Calculated properties

Co3Si [No. 194], Li replacing Si, with 25% lithium / PBEsol (remark: doubtful: the cells may be in different spin or electronic states, so their differences needn't come from the stated change) / density of states within about 0.4 eV of the Fermi level: 1.259 states/eV per atom / net spin moment of the cell: 13.75 μB
WGe2 [I4/mmm], Ru substituting for W, 1 in 9 / PBEsol / density of states within about 0.4 eV of the Fermi level: 0.294 states/eV per atom
Pt9Sn2Bi [P4/mmm], neutral C interstitial, 24-atom cell / optB88-vdW / density of states within about 0.4 eV of the Fermi level: 0.515 states/eV per atom
Zr2PdAl3 [R-3m], Ti substituting for Zr, 1 in 8 / LDA / density of states within about 0.4 eV of the Fermi level: 0.880 states/eV per atom
Ir2Rh9Pt [P4/mmm], neutral Rh vacancy (site 4 of 4), 48-atom cell / BLYP / density of states within about 0.4 eV of the Fermi level: 1.334 states/eV per atom
Cu2NiMn [No. 139] / PBEsol / density of states within about 0.4 eV of the Fermi level: 0.488 states/eV per atom / spin polarisation near the Fermi level: -3.96 % / largest spin moment on one atom: 3.417 μB
AuMg2BaSi [No. 107], In replacing Au, substitution level 1/5 / rMS-RPBEl / density of states within about 0.4 eV of the Fermi level: 0.391 states/eV per atom
Yb2CdS4 [I41/amd], neutral Cd-on-S antisite, 28-atom cell / r²SCAN (remark: doubtful: a label or description may not fit the structure that was computed) / density of states within about 0.4 eV of the Fermi level: 3.798 states/eV per atom